Simulation summary

Crystal	Symmetry	Functional	Remark	E_f [eV atom⁻¹]
Au₂AgPdIn₂	No. 115	HSE	-	-0.17
Cs₂Li₃At₅	No. 12	r2SCAN+rVV10	doubtful: it includes the strain energy of another functional's geometry	-1.52
Al₄As₃Sb	No. 115	GGA-PBEsol	-	-0.34
WRuCoPt	No. 47	r²SCAN	-	-0.08
TiMo2Sn	Ama2	SevenNet-0 (machine-learned potential)	-	-0.30
SnSi5C6	P3m1	AM05	doubtful: it includes the strain energy of another functional's geometry	0.05
BaSrAl4O8	P1	GGA-PBEsol	-	-3.07
Y₄Bi₃Sb	No. 65	OFR2	-	-1.12
Ti₃NbAl₄	No. 5	HSE	doubtful: it includes the strain energy of another functional's geometry	-0.36
Ba₂ZnSbO₆	No. 225	r2SCAN+D3(BJ)	-	-2.21
HgSnF6	R-3	PET-MAD-S 1.6 (machine-learned potential)	-	-2.30
SrCaSnO₄	No. 26	PBEsol+D3(BJ)	-	-2.68
CdInGaSiO₆	No. 146	SCAN	doubtful: it includes the strain energy of another functional's geometry	-2.08
In4Al3P6As	R3m	PBEsol+D3(BJ)	doubtful: it includes the strain energy of another functional's geometry	-0.26
RuNiGe	P4/nmm	SevenNet-0 (machine-learned potential)	-	-0.25
MgScNS	No. 123	RPA@r2SCAN	-	-1.56